First-principles data

When Sc2Cd [I4/mmm] is calculated with PBEsol, the E_f is -0.20 eV/atom.
When AlCu₂Nb [#123] is calculated with RPA@r2SCAN, the E_f is -0.12 eV/atom.
We ran PBEsol on Bi₂ZnCdBa [#36] and found that its E_f is -0.33 eV/atom.
We ran MACE-MPA-0 (machine-learned potential) on AuLiRbBr₄ [#47] and found that its E_f is -1.08 eV/atom.
We ran LDA on MgSi2O5 [Cmcm] (remark: doubtful: it includes the strain energy of another functional's geometry) and found that its E_f is -3.00 eV/atom.
We ran PBEsol on Zr3As4 [I-43d] and found that its E_f is -1.01 eV/atom.
When NiCo₃Fe₁₂ [#221] is calculated with revTPSS (remark: doubtful: it includes the strain energy of another functional's geometry), the E_f is -0.03 eV/atom.
We ran HSE06 on NaZn4As3 [P4/mmm] and found that its E_f is -0.31 eV/atom.